Computed values

| Formula | Case | Functional | Remark | Result |
|---|---|---|---|---|
| HCOOH* dissociation into HCO* and OH* on Rh(211) with 9.4 preadsorbed CO per nm² | 1.07 nm² cell | rev-vdW-DF2 | this method missed its lab check on clean surfaces' barriers | activation energy from the adsorbed reactant 1.77 eV; reverse activation energy relative to the separately adsorbed products 1.31 eV; transition-state energy relative to the gas-phase reactant 1.01 eV; change in transition-state energy from the clean surface, with both energies relative to the gas 1.36 eV |
| the reaction Ir(MeCp)(cod)* → Ir(cod)* + (MeCp)* on Ir(100) | cod: 1,5-cyclooctadiene | rev-vdW-DF2 | this method missed its lab check; the path may rise further; only an estimate, as no saddle converged | activation energy from the adsorbed reactant 0.15 eV; transition-state energy relative to the gas-phase reactant -1.55 eV |
| CH<sub>3</sub>CH<sub>2</sub>I(ads) → CH<sub>3</sub>CHI(ads) + H(ads) on Mo(110) at a Br precoverage of 5.3 nm⁻² | 1.12 nm² cell | optB88-vdW//rev-vdW-DF2 | the same calculation in rev-vdW-DF2 missed its lab check on clean surfaces' barriers; the layer rearranges into a higher form than its reference, and a lower one may exist; the path may rise further; only an estimate, as no saddle converged; further bonds break past the saddle; the top lies below the separated reactants or products | activation energy from the adsorbed reactant 0.26 eV |
| reaction Ru(CH2CHCHCH2)(PhEt)* → Ru(CH2CHCCH2)(PhEt)* + H* on Ru(10-15) precovered with 5.9 O per nm² | 1.69 nm² cell, PhEt: ethylbenzene | optB88-vdW//rev-vdW-DF2 | the same calculation in rev-vdW-DF2 missed its lab check on clean surfaces' barriers; the layer rearranges into a higher form than its reference, and a lower one may exist; the search may have missed a lower arrangement of the layer | activation energy from the adsorbed reactant 0.90 eV; transition-state energy relative to the gas-phase reactant -2.08 eV |